- Si₃N₄ on (11̄00)-oriented GaN, N atom (bonded to 1 H at 1.02 Å and 3 Ga at 1.90 to 1.94 Å; 1.0 Å into the GaN from the interface) in a stack: hybrid DFT (HSE06) (remark: one small model of the interface) net charge on N from ground-state IAO population analysis -0.83 e
- SiO2 on the polar faces of GaN, N atom (bonded to 3 Ga at 1.84 Å; 0.0 Å from the defect's centre; 1.0 Å into the GaN from the interface at the N face (000-1) of GaN) at an N dangling bond (backed by three Ga) (charge -1; 1.0 Å into the GaN from the interface at the N face (000-1) of GaN) in a stack: hybrid DFT (HSE06) (remark: one small model of the interface) net charge on N from ground-state IAO population analysis -0.92 e
- Si₄O₅N₂ on (001) silicon, N atom (bonded to 3 Si at 1.74 to 1.79 Å; 2.6 Å from the defect's centre; 0.3 Å into the amorphous Si4O5N2 from the interface) at an O vacancy (charge 0; 2.7 Å into the amorphous Si4O5N2 from the interface) in a stack: hybrid DFT (HSE06) (remark: one small model of the interface) net charge on N from ground-state IAO population analysis -1.03 e
- Si3N4 on the polar faces of Al0.25Ga0.75N, N atom (bonded to 1 Al at 1.89 Å and 3 Ga at 1.95 Å; 1.4 Å into the Al0.25Ga0.75N from the interface at the metal face (0001) of Al0.25Ga0.75N) in a stack: hybrid DFT (HSE06) (remark: one small model of the interface) net charge on N from ground-state IAO population analysis -0.91 e
- SiO₂/Al₀.₂₅Ga₀.₇₅N structure with polar interfaces, N atom (bonded to 1 Si at 1.82 Å and 3 Ga at 1.94 to 1.95 Å; 0.7 Å into the Al0.25Ga0.75N from the interface at the N face (000-1) of Al0.25Ga0.75N) in a stack: hybrid DFT (HSE06) (remark: one small model of the interface) net charge on N from ground-state IAO population analysis -0.93 e
- SiO₂/Si₃N₄ (model 2), N atom (bonded to 2 Si at 1.68 to 1.69 Å with an angle of 138°; 0.0 Å from the defect's centre; 5.1 Å into the amorphous Si3N4 from the interface) at an N dangling bond (backed by two Si) (charge 0; spin moment 1 μB; 5.1 Å into the amorphous Si3N4 from the interface) in a stack: hybrid DFT (HSE06) (remark: one small model of the interface) net charge on N from ground-state IAO population analysis -0.84 e
- bilayer of a-Al₂O₃ on top of a-InGaZn₄O₇, added N atom (bonded to 2 Al at 1.86 to 1.91 Å, 1 Ga at 1.95 Å and 1 Zn at 1.99 Å; 1.3 Å into the amorphous Al2O3 from the interface) at an O vacancy with 2 N in place of 2 O beside it (charge +2; 1.2 Å into the amorphous Al2O3 from the interface) in a stack: hybrid DFT (HSE06) (remark: one small model of the interface; includes a wider rearrangement of the stack) net charge on N from ground-state IAO population analysis -1.15 e
- bilayer of a-Al₂O₃ on top of a-Si₃N₄, N atom (bonded to 2 Si at 1.61 to 1.64 Å with an angle of 116°; 4.1 Å into the amorphous Si3N4 from the interface) in a stack: hybrid DFT (HSE06) (remark: one small model of the interface) net charge on N from ground-state IAO population analysis -1.16 e
- pseudomorphic Al₀.₂₅Ga₀.₇₅N layer on a GaN(0001) substrate, N atom (bonded to 1 Al at 1.86 Å and 3 Ga at 1.96 to 1.99 Å; 2.4 Å from the defect's centre; 4.1 Å into the Al0.25Ga0.75N from the interface at the N face (000-1) of GaN) at interstitial H (charge -1; 5.4 Å into the Al0.25Ga0.75N from the interface at the N face (000-1) of GaN) in a stack: hybrid DFT (HSE06) (remark: one small model of the interface; the alloy is an ordered stand-in) net charge on N from ground-state IAO population analysis -0.91 e
- bilayer of a-Al₂O₃ on top of a-In₃GaZn₂O₈, added N atom (bonded to 1 H at 1.02 Å, 1 Ga at 1.91 Å, 1 Zn at 1.98 Å and 1 Al at 2.00 Å; 0.6 Å into the amorphous In3GaZn2O8 from the interface) at an O vacancy with added NH (charge 0; 1.1 Å into the amorphous In3GaZn2O8 from the interface) in a stack: hybrid DFT (HSE06) (remark: one small model of the interface) net charge on N from ground-state IAO population analysis -1.11 e
- HfO₂ on (0001)-oriented GaN, N atom (bonded to 4 Ga at 1.92 to 1.96 Å; 1.6 Å into the GaN from the interface at the Ga face (0001) of GaN) in a stack: hybrid DFT (HSE06) (remark: one small model of the interface) net charge on N from ground-state IAO population analysis -0.87 e
- bilayer of a-Al₂O₃ on top of a-InGaZnO₄, added N atom (bonded to 1 O at 1.54 Å, 1 Al at 1.87 Å, 1 Ga at 2.05 Å and 1 In at 2.26 Å; at the interface) at an O vacancy with added NH (charge +2; 1.4 Å into the amorphous InGaZnO4 from the interface) in a stack: hybrid DFT (HSE06) (remark: one small model of the interface; includes a wider rearrangement of the stack; the passivant doesn't stay bonded at the defect) net charge on N from ground-state IAO population analysis -0.61 e
- N-incorporated SiO₂ on 4H-SiC(112̄0), N atom (bonded to 3 Si at 1.76 to 1.79 Å; 1.8 Å from the defect's centre; 0.9 Å into the 4H-SiC from the interface) at a Si dangling bond (backed by two C and one N) (charge 0; spin moment 1 μB; 0.7 Å into the 4H-SiC from the interface) in a stack: hybrid DFT (HSE06) (remark: one small model of the interface) net charge on N from ground-state IAO population analysis -1.05 e
- Al2O3 on GaN(0001), N atom (bonded to 4 Ga at 1.94 to 1.97 Å; 1.5 Å into the GaN from the interface at the Ga face (0001) of GaN) in a stack: hybrid DFT (HSE06) (remark: one small model of the interface; the glass has partly ordered) net charge on N from ground-state IAO population analysis -0.85 e
- dielectric stack of HfO₂ on nitrided SiO₂ on the (001) surface of silicon, N atom (bonded to 2 Si at 1.67 to 1.74 Å and 1 Hf at 2.22 Å; 0.1 Å into the amorphous HfO2 from the SiO2/HfO2 interface nearest the channel's lower face) in a stack: hybrid DFT (HSE06) (remark: one small model of the interface) net charge on N from ground-state IAO population analysis -1.17 e
- bilayer of a-HfO₂ on top of a-In₃GaZn₂O₈, added N atom (bonded to 1 H at 1.02 Å, 1 Zn at 2.07 Å and 3 In at 2.15 to 2.36 Å; 2.6 Å into the amorphous In3GaZn2O8 from the interface) at N on O's site with added H (charge 0; 2.4 Å into the amorphous In3GaZn2O8 from the interface) in a stack: hybrid DFT (HSE06) (remark: one small model of the interface; a lower structure may be missing) net charge on N from ground-state IAO population analysis -1.07 e
- pseudomorphic Al₀.₅Ga₀.₅N layer on a GaN(0001) substrate, N atom (bonded to 1 Al at 1.90 Å and 3 Ga at 1.95 Å; 0.9 Å into the GaN from the interface at the N face (000-1) of GaN) in a stack: hybrid DFT (HSE06) (remark: one small model of the interface; the alloy is an ordered stand-in) net charge on N from ground-state IAO population analysis -0.91 e
- Si₂N₂O on (001) silicon, N atom (bonded to 3 Si at 1.72 to 1.77 Å; 3.2 Å into the amorphous Si2N2O from the interface) in a stack: hybrid DFT (HSE06) (remark: one small model of the interface) net charge on N from ground-state IAO population analysis -1.10 e